Calculated properties

At the DFT-r2SCAN level, the (111) surface of Pb2MgTeO6 in Fm-3m (ending in half a plane of Mg over PbO3) shows an energy of occupied surface states above the valence band maximum of 0.16 eV and an azimuthally averaged tensile surface stress of -1.6 N/m. According to DFT-r2SCAN, a MgRhF6(0001) slab in R-3 (outermost layer half a plane of Mg, subsurface 3 F) has an energy of occupied surface states above the valence band maximum of 0.15 eV and an azimuthally averaged tensile surface stress of -0.7 N/m. According to r2SCAN+U, a La3VO5(OH)3(001) slab in P21/m (outermost layer 2 O, subsurface OH3) has an energy of occupied surface states above the valence band maximum of 0.13 eV and an azimuthally averaged tensile surface stress of 1.7 N/m. At the DFT-r2SCAN level, a NaYGeO4(101) slab in Pnma (outermost layer half a plane of Na, subsurface 3 O) shows an energy of occupied surface states above the valence band maximum of 0.45 eV, an energy separation of unfilled surface states below the conduction-band bottom of 0.35 eV and an azimuthally averaged tensile surface stress of 0.2 N/m. At the DFT-r2SCAN level, a NaLuP2S6(-112) slab in P-1 (outermost layer S (out of 3 S), subsurface S, 2 S (out of 3 S) and S) shows an energy of occupied surface states above the valence band maximum of 0.10 eV and an azimuthally averaged tensile surface stress of 0.0 N/m. At the DFT-r2SCAN level, a thortveitite-type Zn2P2O7(11-1) slab (outermost layer half a plane of O, subsurface half a plane of O and P) shows an energy of occupied surface states above the valence band maximum of 0.83 eV, an energy separation of unfilled surface states below the conduction-band bottom of 0.25 eV and an azimuthally averaged tensile surface stress of 2.2 N/m. According to r2SCAN+U, a BaFe2(P2O7)2(001) slab in P-1 (outermost layer half a plane of Ba, subsurface O) has an energy of occupied surface states above the valence band maximum of 0.83 eV and an azimuthally averaged tensile surface stress of 1.4 N/m. At the DFT-r2SCAN level, an YP5(10-2) slab in P21/m (outermost layer half a plane of P, subsurface YP2) shows an energy of occupied surface states above the valence band maximum of 0.30 eV and an azimuthally averaged tensile surface stress of 0.3 N/m. According to DFT-r2SCAN, a ZrGeO4(100) slab in I41/amd (outermost layer O, subsurface ZrGeO2) has an energy of occupied surface states above the valence band maximum of 0.56 eV, an energy separation of unfilled surface states below the conduction-band bottom of 0.29 eV and an azimuthally averaged tensile surface stress of 2.9 N/m. According to DFT-r2SCAN, an α-CaZn2(PO4)2(100) slab (outermost layer 3 O, subsurface ZnO) has an energy of occupied surface states above the valence band maximum of 0.69 eV and an azimuthally averaged tensile surface stress of 0.1 N/m. According to r2SCAN+rVV10, a GeF2(211) slab in Pnma (outermost layer half a plane of F, subsurface F, half a plane of Ge, half a plane of F and F) has an energy of occupied surface states above the valence band maximum of 0.44 eV and a mean direction-averaged surface stress (tensile positive) of 0.0 N/m. According to DFT-r2SCAN, a CaAl2O(BO3)2(01-18) slab in R-3c (outermost layer O, subsurface Al, O and O) has an energy of occupied surface states above the valence band maximum of 0.40 eV and an azimuthally averaged tensile surface stress of 1.3 N/m. At the DFT-r2SCAN level, a double perovskite Ba2InTaO6(111) slab (outermost layer half a plane of In, subsurface BaO3) shows an energy of occupied surface states above the valence band maximum of 0.19 eV, an energy separation of unfilled surface states below the conduction-band bottom of 3.25 eV and an azimuthally averaged tensile surface stress of -1.2 N/m. According to DFT-r2SCAN, the (001) surface of SrBeF4 in P21/c (ending in F over F, Sr and BeF) has an energy of occupied surface states above the valence band maximum of 0.32 eV, an energy separation of unfilled surface states below the conduction-band bottom of 0.34 eV and an azimuthally averaged tensile surface stress of 0.9 N/m. At the DFT-r2SCAN level, the (10-10) surface of K2Mg2Si2O7 in P-31m (ending in KMg over 2 O) shows an energy of occupied surface states above the valence band maximum of 0.21 eV and an azimuthally averaged tensile surface stress of 0.2 N/m. According to r2SCAN+U, a Ba2FeO3F(102) slab in P4/nmm (outermost layer half a plane of O, subsurface Fe, half a plane of Ba, O, half a plane of O and F) has an energy of occupied surface states above the valence band maximum of 0.18 eV, an energy separation of unfilled surface states below the conduction-band bottom of 0.43 eV and an azimuthally averaged tensile surface stress of 0.9 N/m.